First-principles data

| Formula | Case | Method | Remark | Result |
|---|---|---|---|---|
| layered hexagonal (held flat) GaN with Zn on 4.17% of the cation sites and Ge on 4.17% of the cation sites | stress-free, one quasi-random Ga44Zn2Ge2N48 cell | r²SCAN+rVV10 | not checked against measurements | energy relative to the wurtzite phase 480.5 meV per formula unit |
| Si(111), with one OH on each top Si atom | band of the torsion of OH bonded to Si (2 modes per cell) at the reacting site before the step O-H* + SiMe3(NMe2) → O-SiMe3* + HNMe2, 1.2 nm² cell | GGA-PBEsol | not checked against measurements; an idealized termination; less sure, as it couples to atoms that were held | infrared intensity (per cell, field normal to the surface) 0.1 km/mol |
| •In≡P2O dangling bond with an added Cl, near the Al2O3/InP(001) interface with In termination | 0.4 Å into the InP from interface 1, its upper cation-terminated (001) face against Al2O3 | HISS | one site in one model; includes a wider rearrangement of the stack; the site was built around H, so may be tight; a lower structure may be missing; the passivant also bonds to other atoms; not checked against measurements | passivation reaction energy (negative if exothermic) exchanging atoms with Cl2 molecules (Fermi level at mid-gap of InP) -2.13 eV; passivation reaction energy (negative if exothermic) from HCl, releasing 1/2 H2 (Fermi level at mid-gap of InP) -1.11 eV |
| aqueous conversion of [Fe(H3SiO4)(OH)(H2O)4] (octahedral, quintet, ligand bound by 1 O, protonated at O ×3) to [Fe(H3SiO4)(OH)(H2O)2] (tetrahedral, quintet, ligand bound by 1 O, protonated at O ×3) | balanced by liquid water; ligand, in any protonation state: silicate | ωB97M-V/SMD//B3LYP-D4 with no outer waters | not checked against measurements | standard Gibbs energy change at 25 °C -6.6 kJ/mol |
| Zn diffusion along the coincidence interface of Cu(111) with N-terminated TiN(111) | matched at 4:3 surface cells, rotated by 30°, TiN strained by -2.4% and -2.4% | GGA-PBEsol | the same calculation in r2SCAN missed its lab check; an idealized interface | activation energy including any defect formation (along [-101]) 0.98 eV; activation energy including any defect formation (along [1-21]) 0.98 eV; activation energy in the easiest direction minus the bulk's -1.03 eV; activation energy in the easiest direction minus the bulk's, plus the segregation energy -1.05 eV |
| the aqueous cleavage of the Y-O bond of Y(OH)F(H2O)-OY(OH)2(H2O) (a cluster model of Y2O3) by HF | 3 further explicit waters, etchant at 1 mol/L, a path on which the metal first binds the new group | ωB97M-V/SMD//B3LYP-D4 | this method missed its lab check; includes the metal's uptake of water; the metal may hold too few waters; forms with a further bridge, which can be much lower, were left out | Gibbs energy of the first transition state relative to the separated reactants (Y-F forms, 25 °C) -91.7 kJ/mol; Gibbs energy of the intermediate relative to the separated reactants (with the bond whole and a new group other than water on the metal, 25 °C) -135.7 kJ/mol; Gibbs energy of the second transition state relative to the separated reactants (Y-O breaks, 25 °C) -99.1 kJ/mol; Gibbs energy of the product complex relative to the separated reactants (25 °C) -104.2 kJ/mol |
| 8-formula-unit perovskite BaZrO3 cell containing 1 Y and 1 Ta in place of Zr atoms | most stable configuration found, fully relaxed, P4/m symmetry, pseudocubic a ≤ b ≤ c | DFT-LDA | the same calculation in PBEsol on the r2SCAN+rVV10 structure missed its lab check | optical permittivity along a 4.87; optical permittivity along b 4.87; optical permittivity along c 4.95 |
| interstitial P in amorphous Ti47N33O20 | relaxed from the largest voids, site-averaged | r²SCAN | not checked against measurements; a learned potential made the glass; the glass settled further at some sites | solution energy (against bulk P) -0.25 eV |
| a rearranged form of bare monoclinic ZrO2(001), after adsorbing 8.4 HBr per nm² | 1.07 nm² cell | r²SCAN+rVV10 | a rebuilt layer, which a real surface needn't reach | highest occupied level of the slab's upper half (relative to vacuum) -7.28 eV; lowest unoccupied level of the slab's upper half (relative to vacuum) -4.17 eV |
| non-crystalline In–Ga–Zn oxide with [In]:[Ga]:[Zn] = 1:1:2 | O atom (bonded to 2 In and 2 Zn; 2.58 Å from the defect) at an O vacancy with one H 4.8 Å away (charge -1; as H on metal; the missing O was bonded to 1 In and 2 Zn; the metals nearest to the vacant site are In at 1.4 Å, Zn at 2.0 Å, Zn at 2.5 Å, Zn at 3.1 Å and Zn at 3.3 Å) | LAK on r²SCAN geometries | such values missed their lab check; a learned potential made the glass; metals trap two of the electrons, and in HSE06 such forms are almost never as stable as charge +1 | quadrupole coupling C_Q of ¹⁷O 1.87 MHz |
| amorphous Ga-Zn oxide (Ga:Zn = 1:1) | 36 Ga atoms, defect-free, quenched sample 6 | HSE06 on r²SCAN geometries | such values missed their lab check; a learned potential made the glass | mean size of the quadrupole coupling C_Q of ⁷¹Ga (over all) 15.7 MHz; mean size of the quadrupole coupling C_Q of ⁷¹Ga (over the 32 bonded to 4 O) 15.9 MHz; mean size of the quadrupole coupling C_Q of ⁷¹Ga (over the 4 bonded to 5 O) 14.0 MHz |
| Ga on Hf's site near the interface of amorphous HfO2 on amorphous In3GaZn2O8 | 0.1 Å into the amorphous In3GaZn2O8 from interface 1, at a site bonded to 6 O | HSE | one site in one model; shallow levels aren't counted | stable charge with the Fermi level at the VBM of amorphous In3GaZn2O8 1 e; stable charge with the Fermi level at the CBM of amorphous In3GaZn2O8 -1 e |